Computed values

| crystal | space group | case | functional | remark | result |
|---|---|---|---|---|---|
| As$_{6}$CdHfO$_{24}$Sc$_{4}$ | Imm2 | neutral O vacancy | r²SCAN | - | net moment change per monovacancy (ΔM$_{vac}$) 0.00 Bohr magnetons |
| Na$_{2}$S$_{4}$W$_{3}$(02-21) surface | R-3 | - | r²SCAN | may be polar | surface energy σ 0.55 J m-2 |